r2SCAN meta-GGA run on alpha-quartz silicon dioxide, P-on-Si substitution adjacent to a Si monovacancy, spin-polarized, total moment 0 μB at charge state -1 and 1 μB at charge state -2 (remark: a lower electronic state was found; one charge is never the lowest (negative U); one vibration describes it poorly; such values missed their lab check) finished: dimensionless Huang–Rhys coupling constant S for the defect relaxing in charge state -1 from its charge -2 geometry = 73, energy of the effective phonon mode at charge -1, 1D configuration coordinate for the -1/-2 transition = 34 meV, energy of the effective phonon mode at charge -2, 1D configuration coordinate for the -1/-2 transition = 19 meV